Computed values

DD-PBE0 on HSE06 geometries gives substitutional zinc neighboring chromium in an interstitial position in silicon (charge 0, spin 2, about Cs symmetry, nucleus: Cr with 1 Zn at 2.45 Å and 9 Si at 2.54 to 2.84 Å, part of the defect and with the most spin) (remark: transition-metal guests' couplings missed their lab check; the orbital term is left out, and may be large) a ⁵³Cr isotropic hyperfine parameter a of 13.6 MHz and a b(⁵³Cr) (hyperfine convention A∥ = a_iso + 2b) of -2.62 MHz.